Simulation summary

With r2SCAN, we obtain for CaHfMg14 (P-6m2) a lattice parameter along the a axis of 6.496 Å and a c-axis length of 10.28 Å.
With r2SCAN, we obtain for Cu3FeZr4 (P4/mmm) a lattice parameter along the a axis of 3.251 Å and a c-axis length of 12.97 Å.
With r2SCAN, we obtain for Pb incorporated on the Nb sublattice (Pb_Nb) in Z-phase CrNNb (substitution level 1/8) a lattice parameter along the a axis of 3.042 Å, a c-axis length of 7.394 Å, a mean distance between the dopant and its 5 nearest neighbours of 2.406 Å and a change in average atomic volume of 2.718 %.
With r2SCAN, we obtain for Zn substituting for In in Na5InS4 (P21/m) (1 in 4) a lattice parameter along the a axis of 6.669 Å, a unit-cell edge length b of 8.781 Å, a c-axis length of 7.805 Å, a mean distance between the dopant and its 4 nearest neighbours of 2.379 Å and a change in average atomic volume of -1.525 %.
Calculations on Ta substituting for As (6-fold site) in α-As2Te3 (C2/m) (1 in 12) with r2SCAN+D3(BJ) yield a lattice parameter along the a axis of 14.48 Å, a unit-cell edge length b of 4.078 Å, a c-axis length of 9.937 Å, a mean distance between the dopant and its 6 nearest neighbours of 2.801 Å and a change in average atomic volume of -0.038 %.
With PBEsol, we obtain for Li6Pt (C2/m) a lattice parameter along the a axis of 7.585 Å, a unit-cell edge length b of 4.397 Å, a c-axis length of 7.015 Å, a theoretical density of 3.606 g/cc, a mean distance to the closest neighbouring atom of 2.509 Å and an average distance d_avg from Pt to the 8 nearest atoms of 2.654 Å.
With r2SCAN, we obtain for AgCuSe4SnZn (I-4) a lattice parameter along the a axis of 5.839 Å and a c-axis length of 11.58 Å.
Calculations on Cl substituting for Te in AgInSnTe4 (I-4) (1 in 20) with r2SCAN yield a lattice parameter along the a axis of 6.314 Å, a c-axis length of 12.39 Å, a mean distance between the dopant and its 3 nearest neighbours of 2.818 Å and a change in average atomic volume of 0.186 %.
Calculations on Y substituting for La (site 1 of 2) in La2CoSi (R3m) (1 in 14) with PBEsol yield a lattice parameter along the a axis of 4.030 Å, a c-axis length of 22.52 Å, a mean distance between the dopant and its 6 nearest neighbours of 2.890 Å and a change in average atomic volume of -0.943 %.
Calculations on Bi incorporated on the Sb sublattice (Bi_Sb) in AlInPSb (P3m1) (25% Bi doping) with r2SCAN yield a lattice parameter along the a axis of 4.230 Å, a c-axis length of 7.111 Å, a mean distance between the dopant and its 4 nearest neighbours of 2.760 Å and a change in average atomic volume of 1.022 %.
Calculations on Sb incorporated on the Si sublattice (Sb_Si) in Si3Zr5 (P-31m) (substitution level 1/18) with r2SCAN yield a lattice parameter along the a axis of 8.024 Å, a c-axis length of 5.578 Å, a mean distance between the dopant and its 11 nearest neighbours of 3.005 Å and a change in average atomic volume of 0.938 %.
With r2SCAN, we obtain for Cd3MgSeTe3 (Amm2) a lattice parameter along the a axis of 4.553 Å, a unit-cell edge length b of 9.091 Å and a c-axis length of 12.83 Å.
Calculations on vanadium incorporated on the Zr sublattice in scheelite-type zirconium germanate (substitution level 1/8) with r2SCAN yield a lattice parameter along the a axis of 4.853 Å, a c-axis length of 10.50 Å, a mean distance between the dopant and its 8 nearest neighbours of 2.118 Å and a change in average atomic volume of -1.641 %.
Calculations on CaCoP2Rh (I-4m2) with PBEsol yield a lattice parameter along the a axis of 3.890 Å, a c-axis length of 9.553 Å, a theoretical density of 6.062 g/cc, a mean distance to the closest neighbouring atom of 2.440 Å and a shortest interatomic distance d_min of 2.304 Å.
Calculations on Sb2SiV4 (I4/mcm) with r2SCAN yield a lattice parameter along the a axis of 9.856 Å, a c-axis length of 4.646 Å, a theoretical density of 6.996 g/cc, a mean distance to the closest neighbouring atom of 2.512 Å and a shortest interatomic distance d_min of 2.323 Å.
Calculations on Cu incorporated on the Fe sublattice (Cu_Fe) (next to 4 Fe and 4 Ge) in inverse Heusler CoFe2Ge (12.5% Cu doping) with r2SCAN yield a lattice parameter along the a axis of 5.713 Å, a mean distance between the dopant and its 8 nearest neighbours of 2.501 Å and a change in average atomic volume of 1.065 %.
With PBEsol, we obtain for EuMo6Se8 (R-3) a lattice parameter along the a axis of 9.374 Å and a c-axis length of 11.94 Å. As measured, EuMo6Se8 (R-3) has a = 9.51, c = 12 Å (rhombohedral, hexagonal axes).
With r2SCAN, we obtain for C2Hf3N2Zr (R3m) a lattice parameter along the a axis of 3.252 Å and a c-axis length of 31.93 Å.
With r2SCAN+D3(BJ), we obtain for Hf3S7SeZr (P3m1) a lattice parameter along the a axis of 3.655 Å and a c-axis length of 23.63 Å.
Calculations on Bi incorporated on the As sublattice (Bi_As) in AsCdPSi (I2_12_12_1) (10% Bi doping) with HSE06 yield a lattice parameter along the a axis of 5.779 Å, a unit-cell edge length b of 5.883 Å, a c-axis length of 10.79 Å, a mean distance between the dopant and its 4 nearest neighbours of 2.703 Å and a change in average atomic volume of 1.626 %.
With r2SCAN, we obtain for La2RhPtP2 (P-6m2) a lattice parameter along the a axis of 4.173 Å, a c-axis length of 8.327 Å, a theoretical density of 8.435 g/cc, a mean distance to the closest neighbouring atom of 2.656 Å and a shortest interatomic distance d_min of 2.409 Å.
With r2SCAN, we obtain for K substituting for Ba (10-fold site) in Ba2V3O9 (P21) (1 in 4) a lattice parameter along the a axis of 8.175 Å, a unit-cell edge length b of 5.987 Å, a c-axis length of 9.311 Å, a mean distance between the dopant and its 10 nearest neighbours of 2.895 Å and a change in average atomic volume of -0.570 %.
Calculations on Cd incorporated on the Zn sublattice (Cd_Zn) (site 1 of 3) in CaZn11 (I4_1/amd) (substitution level 1/22) with r2SCAN yield a lattice parameter along the a axis of 10.58 Å, a c-axis length of 6.764 Å, a mean distance between the dopant and its 12 nearest neighbours of 2.870 Å and a change in average atomic volume of 1.829 %.
Calculations on BaAu3In3 (Pmmn) with r2SCAN yield a lattice parameter along the a axis of 4.661 Å, a unit-cell edge length b of 7.875 Å, a c-axis length of 9.259 Å, a theoretical density of 10.48 g/cc, a mean distance to the closest neighbouring atom of 2.893 Å and an average distance d_avg from In to the 7 nearest atoms of 2.974 Å.